First-principles data

TPSS run on tetragonal RuCoNiSi6 (I4mm) finished: density of states within about 0.2 eV of the Fermi level = 0.389 states/eV per atom
DFT (LDA) run on Ge3C (Cm) finished: density of states within about 0.2 eV of the Fermi level = 0.101 states/eV per atom
MS2 run on tetragonal WO2 (P42/mnm), with the lattice vectors of SnO2 finished: density of states within about 0.2 eV of the Fermi level = 0.852 states/eV per atom
DFT-PBE run on MnPtGe (P63/mmc) finished: density of states within about 0.2 eV of the Fermi level = 0.633 states/eV per atom, spin polarisation near the Fermi level = -28.48 %, largest spin moment on one atom = 3.530 μB
DFT (LDA) run on tetragonal FeTe (P4/nmm), with the lattice vectors of FeSe finished: density of states within about 0.2 eV of the Fermi level = 0.851 states/eV per atom, mean Fermi velocity = 2.972 10⁵ m/s, spin polarisation near the Fermi level = -19.35 %, largest spin moment on one atom = 1.858 μB
DFT (LDA) run on trigonal MnNbAs2 (P-3m1), (0001)-plane biaxial strain: +2%, cell clamped out of plane finished: density of states within about 0.2 eV of the Fermi level = 0.715 states/eV per atom, mean Fermi velocity = 2.899 10⁵ m/s, spin polarisation near the Fermi level = -24.65 %, largest spin moment on one atom = 2.276 μB
DFT-PBEsol run on hexagonal BaAg5 (P6/mmm), -0.8% biaxial strain parallel to (0001) (remark: doubtful) finished: density of states within about 0.2 eV of the Fermi level = 0.470 states/eV per atom
DFT (LDA) run on hexagonal SbBN2 (P-6m2), with the lattice vectors of AlBN2 finished: density of states within about 0.2 eV of the Fermi level = 0.381 states/eV per atom